PBE0-D3(BJ) run on gaseous [SnH2]2 finished: electric dipole moment = 0.00 D, HOMO energy level = -6.34 eV, calculated frontier orbital energy gap = 3.81 eV, E_ZPE = 66.0 kJ mol⁻¹, molar entropy under standard conditions of pressure, 298 K = 310 J/(mol K), ω of the strongest IR band (harmonic) = 1248 1/cm
ωB97M-V without VV10//ωB97X-D3(BJ) run on gaseous Zr(NHMe)4, name: tetrakis(methylamido)zirconium finished: electric dipole moment = 0.50 D
scalar-relativistic r²SCAN run on two-atom system of uncharged Ca and Sb in free space, lowest electronic state found, positive when Sb carries the partial positive charge finished: electric dipole moment μ(r = 1.2 Å) = -5.77 D, electric dipole moment μ(r = 1.3 Å) = -2.07 D, electric dipole moment μ(r = 1.4 Å) = -2.21 D, electric dipole moment μ(r = 1.5 Å) = -2.14 D, electric dipole moment μ(r = 1.6 Å) = -2.03 D, electric dipole moment μ(r = 1.8 Å) = -3.37 D
ωB97M-V without VV10//ωB97X-D3(BJ) run on gaseous Zn(tBu), name: (tert-butyl)zinc finished: electric dipole moment = 0.66 D
rev-vdW-DF2 run on gaseous Cu2(C10H17N2)2 (C10H17N2 has SMILES CC1(C)CC2CC(C)(C)[N-]C2=N1), from the crystal with space group Pbca, 4 formula units per primitive cell finished: electric dipole moment = 0.00 D, lowest ω_harm = 19 1/cm, mean Cu-N bond length = 1.854 angstrom, mean bridged Cu-Cu distance = 2.727 Å
ωB97M-V without VV10//ωB97X-D3(BJ) run on gaseous SiH2(NMe2), name: (dimethylamido)dihydridosilicon finished: electric dipole moment = 1.60 D
scalar-relativistic r²SCAN run on two-atom system of uncharged H and Re in free space, lowest electronic state found, positive when Re carries the partial positive charge finished: electric dipole moment μ(r = 0.3 Å) = 0.28 D, electric dipole moment μ(r = 0.35 Å) = 0.35 D, electric dipole moment μ(r = 0.4 Å) = 0.41 D, electric dipole moment μ(r = 0.45 Å) = 0.46 D, electric dipole moment μ(r = 0.5 Å) = 0.51 D, electric dipole moment μ(r = 0.6 Å) = 0.61 D
PBE0-D3(BJ) run on gaseous LaCl3(CO) finished: electric dipole moment = 0.97 D, HOMO energy level = -8.76 eV, calculated frontier orbital energy gap = 6.28 eV, E_ZPE = 24.4 kJ mol⁻¹, molar entropy under standard conditions of pressure, 298 K = 423 J/(mol K), ω of the strongest IR band (harmonic) = 318 1/cm
PBE0-D3(BJ) run on gaseous LaCl3(SMe2) finished: electric dipole moment = 3.04 D, HOMO energy level = -8.18 eV, calculated frontier orbital energy gap = 6.83 eV, E_ZPE = 209.8 kJ mol⁻¹, molar entropy under standard conditions of pressure, 298 K = 486 J/(mol K), ω of the strongest IR band (harmonic) = 309 1/cm
ωB97M-V without VV10//ωB97X-D3(BJ) run on gaseous CrO2(OH), name: hydroxodioxochromium finished: electric dipole moment = 2.72 D
ωB97M-V without VV10//ωB97X-D3(BJ) run on gaseous SeMe2, name: dimethylselenium finished: electric dipole moment = 1.41 D
scalar-relativistic r²SCAN run on two-atom system of uncharged Be and Na in free space, lowest electronic state found, positive when Na carries the partial positive charge finished: electric dipole moment μ(r = 2 Å) = 2.33 D, electric dipole moment μ(r = 2.2 Å) = 2.66 D, electric dipole moment μ(r = 2.4 Å) = 2.83 D, electric dipole moment μ(r = 2.6 Å) = 2.90 D
scalar-relativistic r²SCAN run on two-atom system of uncharged Br and Kr in free space, lowest electronic state found, positive when Kr carries the partial positive charge finished: electric dipole moment μ(r = 1.3 Å) = 0.15 D, electric dipole moment μ(r = 1.4 Å) = 0.15 D, electric dipole moment μ(r = 1.5 Å) = -0.09 D, electric dipole moment μ(r = 1.6 Å) = -1.01 D, electric dipole moment μ(r = 1.8 Å) = 1.36 D, electric dipole moment μ(r = 2 Å) = 2.01 D
scalar-relativistic r²SCAN run on two-atom system of uncharged Br and Sb in free space, lowest electronic state found, positive when Sb carries the partial positive charge finished: electric dipole moment μ(r = 2.2 Å) = 0.22 D, electric dipole moment μ(r = 2.4 Å) = 1.23 D
rev-vdW-DF2 run on gaseous Mo4F20, from the crystal with space group C2/m, 1 formula unit per primitive cell finished: electric dipole moment = 0.33 D, mean Mo-F bond length = 1.916 angstrom
ωB97X-D3(BJ) run on gaseous Sn(NH2NH)Cl finished: electric dipole moment = 3.20 D
scalar-relativistic r²SCAN run on two-atom system of uncharged H and Rb in free space, lowest electronic state found, positive when Rb carries the partial positive charge finished: electric dipole moment μ(r = 0.6 Å) = 3.35 D, electric dipole moment μ(r = 0.7 Å) = -0.49 D, electric dipole moment μ(r = 0.8 Å) = 0.45 D, electric dipole moment μ(r = 0.9 Å) = 1.12 D, electric dipole moment μ(r = 1 Å) = 0.97 D, electric dipole moment μ(r = 1.1 Å) = 0.90 D
scalar-relativistic r²SCAN run on two-atom system of uncharged B and Rh in free space, lowest electronic state found, positive when Rh carries the partial positive charge finished: electric dipole moment μ(r = 0.4 Å) = -2.19 D, electric dipole moment μ(r = 0.45 Å) = -2.68 D, electric dipole moment μ(r = 0.5 Å) = -3.03 D, electric dipole moment μ(r = 0.6 Å) = -3.58 D, electric dipole moment μ(r = 0.7 Å) = -3.57 D, electric dipole moment μ(r = 0.8 Å) = -0.71 D
ωB97X-D3(BJ) run on gaseous RhH(CO)3 finished: electric dipole moment = 0.82 D
PBE0-D3(BJ) run on gaseous Ge(EtCp)2 finished: electric dipole moment = 0.13 D, HOMO energy level = -5.95 eV, calculated frontier orbital energy gap = 5.55 eV, E_ZPE = 733.0 kJ mol⁻¹, molar entropy under standard conditions of pressure, 298 K = 529 J/(mol K), ω of the strongest IR band (harmonic) = 804 1/cm
PBE0-D3(BJ) run on gaseous Nb(nPr)F4 finished: electric dipole moment = 2.20 D, HOMO energy level = -8.48 eV, calculated frontier orbital energy gap = 5.72 eV, E_ZPE = 268.6 kJ mol⁻¹, molar entropy under standard conditions of pressure, 298 K = 433 J/(mol K), ω of the strongest IR band (harmonic) = 705 1/cm
PBE0-D3(BJ) run on gaseous Al(CH3CH(CH2)CH3)2(hfac), hfac: hexafluoroacetylacetonate finished: μ = 0.93 D, HOMO energy level = -6.91 eV, calculated HOMO-LUMO gap (E_LUMO − E_HOMO) = 3.49 eV, ZPVE = 817.3 kJ mol⁻¹, molar entropy in the standard state at 298 K = 696 J/(mol K)
scalar-relativistic r²SCAN run on two-atom system of uncharged Mg and Ru in free space, lowest electronic state found, positive when Ru carries the partial positive charge finished: electric dipole moment μ(r = 0.2 Å) = -1.05 D, electric dipole moment μ(r = 0.25 Å) = -1.53 D, electric dipole moment μ(r = 0.3 Å) = -1.76 D, electric dipole moment μ(r = 0.35 Å) = -4.48 D, electric dipole moment μ(r = 0.4 Å) = -4.72 D, electric dipole moment μ(r = 0.45 Å) = 1.55 D
scalar-relativistic r²SCAN run on two-atom system of uncharged Cl and Cs in free space, lowest electronic state found, positive when Cs carries the partial positive charge finished: electric dipole moment μ(r = 2 Å) = 2.77 D, electric dipole moment μ(r = 2.2 Å) = 4.75 D, electric dipole moment μ(r = 2.4 Å) = 6.48 D